[the Bethe-Salpeter equation (on r2SCAN's bands)] Mg4Nb6O19 (space group I23, No. 197): BSE binding energy of the lowest singlet exciton = 0.526 eV, exciton singlet–triplet splitting = 23.7 meV, oscillator strength f of the lowest-energy bright exciton, maximized over light polarization = 2.0 per nm³, total oscillator strength per unit volume of the lowest-energy bright exciton = 2.03 per nm³, energy spacing from the lowest singlet exciton (S1) to the first nondark one = 93 meV, splitting between the lowest singlet and the lowest bright exciton = 93 meV
[the Bethe-Salpeter equation (on r2SCAN's bands)] NaCl-type strontium telluride: BSE binding energy of the lowest singlet exciton = 0.215 eV, exciton singlet–triplet splitting = 58.9 meV, oscillator strength f of the lowest-energy bright exciton, maximized over light polarization = 3.5 per nm³, total oscillator strength per unit volume of the lowest-energy bright exciton = 3.54 per nm³, energy spacing from the lowest singlet exciton (S1) to the first nondark one = 14 meV, splitting between the lowest singlet and the lowest bright exciton = 14 meV
[the Bethe-Salpeter equation (on r2SCAN's bands)] Mg2CdS3 (space group P-3m1, No. 164): BSE binding energy of the lowest singlet exciton = 0.222 eV, energy spacing from the lowest singlet exciton (S1) to the first nondark one = 99 meV, exciton singlet–triplet splitting = 35.2 meV
[the Bethe-Salpeter equation (on r2SCAN's bands)] calcium zirconium borate (space group R-3, No. 148): BSE binding energy of the lowest singlet exciton = 1.345 eV, exciton singlet–triplet splitting = 216.8 meV, oscillator strength f of the lowest-energy bright exciton, maximized over light polarization = 0.83 per nm³, total oscillator strength per unit volume of the lowest-energy bright exciton = 0.28 per nm³, energy spacing from the lowest singlet exciton (S1) to the first nondark one = 0.000 meV, splitting between the lowest singlet and the lowest bright exciton = 0.000 meV
[the Bethe-Salpeter equation (on r2SCAN's bands)] orthorhombic perovskite sodium magnesium hydride: BSE binding energy of the lowest singlet exciton = 0.588 eV, energy spacing from the lowest singlet exciton (S1) to the first nondark one = 588 meV
[the Bethe-Salpeter equation (on r2SCAN's bands)] Mg4Al6O13 (space group I-43m): BSE binding energy of the lowest singlet exciton = 0.819 eV, energy spacing from the lowest singlet exciton (S1) to the first nondark one = 426 meV, splitting between the lowest singlet and the lowest bright exciton = 426 meV
[the Bethe-Salpeter equation (on r2SCAN's bands)] Ba2GeTe4 (space group Ama2, No. 40): BSE binding energy of the lowest singlet exciton = 0.117 eV, energy spacing from the lowest singlet exciton (S1) to the first nondark one = 117 meV
[the Bethe-Salpeter equation (on r2SCAN's bands)] Sr3Nd4O9 (space group Cc, No. 9): BSE binding energy of the lowest singlet exciton = 0.615 eV, exciton singlet–triplet splitting = 68.3 meV, energy spacing from the lowest singlet exciton (S1) to the first nondark one = 0.000 meV
[the Bethe-Salpeter equation (on r2SCAN's bands)] BaTb2O4 (space group Pnma, No. 62): BSE binding energy of the lowest singlet exciton = 0.420 eV, exciton singlet–triplet splitting = 22.2 meV, energy spacing from the lowest singlet exciton (S1) to the first nondark one = 260 meV
[the Bethe-Salpeter equation (on r2SCAN's bands)] Hf2(PO4)2(SO4) (space group Pc, No. 7): BSE binding energy of the lowest singlet exciton = 1.702 eV, exciton singlet–triplet splitting = 54.8 meV, energy spacing from the lowest singlet exciton (S1) to the first nondark one = 130 meV
[the Bethe-Salpeter equation (on r2SCAN's bands)] Rb2TiTeO6 (space group Fm-3m, No. 225): BSE binding energy of the lowest singlet exciton = 0.199 eV, energy spacing from the lowest singlet exciton (S1) to the first nondark one = 199 meV, exciton singlet–triplet splitting = 21.2 meV
[the Bethe-Salpeter equation (on r2SCAN's bands)] Sr2H2Te (space group P-3m1, No. 164): BSE binding energy of the lowest singlet exciton = 0.370 eV, exciton singlet–triplet splitting = 47.5 meV, oscillator strength f of the lowest-energy bright exciton, maximized over light polarization = 0.5 per nm³, total oscillator strength per unit volume of the lowest-energy bright exciton = 0.32 per nm³, energy spacing from the lowest singlet exciton (S1) to the first nondark one = 0.000 meV, splitting between the lowest singlet and the lowest bright exciton = 0.000 meV
[the Bethe-Salpeter equation (on r2SCAN's bands)] orthorhombic silver(I) chromate: BSE binding energy of the lowest singlet exciton = 0.506 eV, exciton singlet–triplet splitting = 133.7 meV, energy spacing from the lowest singlet exciton (S1) to the first nondark one = 0.000 meV, splitting between the lowest singlet and the lowest bright exciton = 0.000 meV
[the Bethe-Salpeter equation (on r2SCAN's bands)] Zr2(PO4)2(SeO4) (space group Pc): BSE binding energy of the lowest singlet exciton = 1.215 eV, energy spacing from the lowest singlet exciton (S1) to the first nondark one = 62 meV
[the Bethe-Salpeter equation (on r2SCAN's bands)] Y6WO12 (space group R-3, No. 148): BSE binding energy of the lowest singlet exciton = 1.125 eV, exciton singlet–triplet splitting = 225.7 meV, oscillator strength f of the lowest-energy bright exciton, maximized over light polarization = 0.2 per nm³, total oscillator strength per unit volume of the lowest-energy bright exciton = 0.12 per nm³, energy spacing from the lowest singlet exciton (S1) to the first nondark one = 307 meV, splitting between the lowest singlet and the lowest bright exciton = 401 meV
[the Bethe-Salpeter equation (on r2SCAN's bands)] (CH3NH3)2HgBr4 (space group Cmce): BSE binding energy of the lowest singlet exciton = 0.767 eV, exciton singlet–triplet splitting = 389.0 meV, oscillator strength f of the lowest-energy bright exciton, maximized over light polarization = 2.22 per nm³, total oscillator strength per unit volume of the lowest-energy bright exciton = 0.74 per nm³, energy spacing from the lowest singlet exciton (S1) to the first nondark one = 606 meV, splitting between the lowest singlet and the lowest bright exciton = 606 meV